Calculated properties

* monoclinic ordered Pt$_2$Ge$_{0.25}$Si$_{0.75}$ [No. 6]: GGA-PBE mean bond length at the Pt site for 13-fold coordination 2.895 Å